Computed values

Calculations on ordered Zn0.75Cd0.25S (space group No. 215) with DFT-HSE06 (remark: doubtful: it includes the strain energy of another functional's geometry) yield an energy relative to the composition-weighted average of ZnS and CdS in their F-43m forms of 14.74 meV/atom.
With SevenNet-l3i5 (machine-learned potential), we obtain for ordered Zn0.5Cd0.5S (space group No. 115) an energy relative to the composition-weighted average of ZnS and CdS in their F-43m forms of 14.24 meV/atom.